Simulation summary

orthorhombic Y₄GaSiN in Cmcm, no. 63 by DFT (r2SCAN) → ρλ along the worst axis 147 ×10⁻¹⁶ Ω m²
monoclinic Ca₃AgAl₃ in C2/m, no. 12 by DFT (r2SCAN) → ρλ along the worst axis 29.8 ×10⁻¹⁶ Ω m²
orthorhombic CaCuSn₄ in Cmcm, no. 63 by DFT (r2SCAN) → ρλ along the worst axis 38.3 ×10⁻¹⁶ Ω m²
hexagonal Hf₃Rh₂Al₃ in P6̄2m, no. 189 by DFT (r2SCAN) → ρλ along the worst axis 28.8 ×10⁻¹⁶ Ω m²
monoclinic PdAuO₂ in C2/m, no. 12 by DFT (r2SCAN) → ρλ along the worst axis 390 ×10⁻¹⁶ Ω m²
Sc2Mg2PdPt2Zn in P-4m2 by DFT (r2SCAN) → ρλ along the worst axis 11.0 ×10⁻¹⁶ Ω m²
ScZr2SnC in P4/mmm by DFT (r2SCAN) → ρλ along the worst axis 17.0 ×10⁻¹⁶ Ω m²
V3Cr3B4 in Amm2 by DFT (r2SCAN) → ρλ along the worst axis 15.5 ×10⁻¹⁶ Ω m²